Nb3Sn on an O-terminated diamond (110) substrate / r2SCAN with HSE06 band edges (remark: this method failed its lab check) / Ec − EF at the interface: 3.69 eV / EF − Ev at the interface: 1.61 eV
Fm-3m ErAs (100)/Pm-3m PdCu3 (100) interface / r2SCAN+rVV10 / work of separation per unit area: 2.27 J/m^2 / shortest film–substrate distance: 2.55 Å / Φ(ErAs) − Φ(PdCu3): -0.85 eV
film of R-3m NaHF2 (01-12) on P6_3/mmc InSe (0001) / r2SCAN+rVV10 with HSE06 band edges / valence band discontinuity ΔEv (positive if higher in NaHF2): -4.21 eV / conduction band discontinuity ΔEc (positive if higher in NaHF2): 4.08 eV
Bi in place of Si at the interface of PtSi(001) on Si(001), 0.84×10¹⁴ per cm² / HSE06 (remark: an idealized interface; the same calculation in r2SCAN failed its lab check) / ΔΦBn (doped − undoped): -0.24 eV
NiAl(110) on WC-ended W2C(110) (ζ-Fe2N structure) / r2SCAN+rVV10 / interface separation energy: 3.51 J/m^2 / Wad (capped at 2γ_metal): 3.51 J/m^2 / θc: 41 degrees / interfacial spacing d: 1.48 Å
I-42m Cu2CdSiTe4(001) on F-43m ZnTe(100) / r2SCAN+rVV10 / work of separation per unit area: 0.91 J/m^2 / shortest film–substrate distance: 2.54 Å / dipole potential step across the interface: -0.68 eV
P-3m1 Nd2O2S(0001) on P63mc CdS(10-10) / r2SCAN+rVV10 with HSE06 band edges (remark: 4f levels left out) / valence band discontinuity ΔEv (positive if higher in Nd2O2S): -0.21 eV / conduction band discontinuity ΔEc (positive if higher in Nd2O2S): 1.49 eV
Pa-3 CuS2 (110)/P-4m2 HgCdTe2 (100) [zincblende (110)] interface / r2SCAN+rVV10 with HSE06 band edges (remark: this method failed a lab check: a barrier's change between two metals on one substrate) / Ec − EF at the interface: -0.04 eV / EF − Ev at the interface: 0.47 eV
film of Cc Cu2SiSe3 (010) on F-43m InSb (110) / r2SCAN+rVV10 with HSE06 band edges / valence band discontinuity ΔEv (positive if higher in Cu2SiSe3): -0.46 eV / conduction band discontinuity ΔEc (positive if higher in Cu2SiSe3): 0.87 eV
MgPd on a GaSb (110) substrate / r²SCAN / interface energy: 0.49 J/m^2
Ti2Ga on a GaN (0001) substrate / r²SCAN / interface energy: -0.71 J/m^2
a-Hf0.9Zr0.1O1.71N0.19 deposited on Si / r2SCAN with hybrid band edges (remark: a learned potential made the glass; this method failed its lab check) / electron tunneling barrier: 1.39 eV / hole tunneling barrier: 2.634 eV
I4/mmm TiAl3(101) on P-3m1 Ge2As2Te5(0001) / r2SCAN+rVV10 (remark: this method failed a lab check: work of separation) / work of separation per unit area: 1.35 J/m^2
ScSi(010)/Si(001) contact with B dopant atoms on interfacial Si sites, 0.42×10¹⁴ per cm² / r²SCAN (remark: another sort of site lies lower; a nearly equal site gives another shift; the reference site may not be converged; an idealized interface; this method failed its lab check) / energy of segregation from the silicon interior to the interface: -0.44 eV / interface segregation energy with respect to a bulk-like site in ScSi: -1.29 eV
Ni (001) bonded to brookite-type TiO2 (001) / r2SCAN+rVV10 / interfacial spacing d: 1.59 Å
film of Fd-3m Ge (111) on Pnma Sr2Si (100) / r2SCAN+rVV10 with HSE06 band edges / valence band discontinuity ΔEv (positive if higher in Ge): 0.61 eV / conduction band discontinuity ΔEc (positive if higher in Ge): 0.48 eV